Calculations on Cd3PbS6Sn2 (space group Pm) with PET-MAD-S 1.6 (machine-learned potential) yield a Debye temperature from elastic constants of 235.5 K. With r²SCAN, we obtain for the point defect Se(Br) in AsBr2RbSn2 (space group P-6m2) (site fraction 1/8) (remark: doubtful: the moment doesn't fit the electron count, so bands are partly filled on this k-mesh) a net spin magnetisation per cell of 0.621 μ_B and a max. atomic spin moment m_s of 0.063 μ_B. Calculations on the neutral point defect V(Fe) in elemental iron (space group I4/mmm) (32-atom simulation cell) with GGA-PBE yield a density of states within about 0.4 eV of the Fermi energy of 1.293 states/eV per atom, a spin polarization ratio near the Fermi energy of -0.11 %, a net spin magnetisation per cell of 2.411 μ_B and a max. atomic spin moment m_s of 2.068 μ_B. Calculations on CdMnTe2 (space group P-3m1) with GGA-PBEsol (remark: not the ground state; doubtful: it includes the strain energy of another functional's geometry) yield a formation energy from the elements of -0.1 eV/atom. Calculations on Ta (space group Im-3m) with r²SCAN yield a density of states within about 0.4 eV of the Fermi energy of 1.239 states/eV per atom. With GGA-PBE, we obtain for a neutral vanadium antisite on the Ta site in O4TaV (space group Cmmm) (24-atom simulation cell) an average outward relaxation of the first-neighbor shell around the defect of 0.015 Å and a maximum host-atom displacement of 0.111 Å. With GGA-PBEsol, we obtain for Ge2Si5 (space group Imm2) a unit cell dimension a of 3.889 Å, a lattice constant b of 3.891 Å and a lattice parameter c of 38.37 Å. Calculations on a 2D form of barium tin tetrafluoride with GGA-PBEsol yield an ionization potential (IP) of 5.6 eV.